First-principles data

r2SCAN run on TiNbV4 [F-43m] finished: enthalpy of formation = 0.0 eV/atom
r2SCAN run on VMnRu2 [Fm-3m] finished: total magnetic moment per atom = 1.0 μB per atom
r2SCAN run on Sr2RhAu3In4 [P-4m2] finished: ⟨V_Bader⟩(Sr) = 20.1 Å³, ⟨V_Bader⟩(Rh) = 24.4 Å³, ⟨V_Bader⟩(Au) = 29.5 Å³, ⟨V_Bader⟩(In) = 22.3 Å³
r2SCAN run on Sr2AgIn [P21/m] finished: single-crystal elastic constant C44 = 15.7 GPa, single-crystal elastic constant C55 = 8.8 GPa, single-crystal elastic constant C66 = 11.6 GPa, single-crystal elastic constant C15 = 1.9 GPa, single-crystal elastic constant C25 = -3.0 GPa, single-crystal elastic constant C35 = -2.5 GPa